Calculated properties

a film of R-3 CaMgC2O6(10-14) on R-3m Ba2PCl(01-12) was studied in r2SCAN+rVV10 with HSE06 band edges, where its valence offset (film less substrate) equals -4.11 eV and its conduction offset (film less substrate) equals 1.27 eV.
Within r2SCAN+rVV10 with HSE06 band edges, a film of I-4 ZnAl2Te4(100) on F-43m ZnTe(100) is found to have a valence offset (film less substrate) of -0.269 eV and a conduction offset (film less substrate) of -0.107 eV.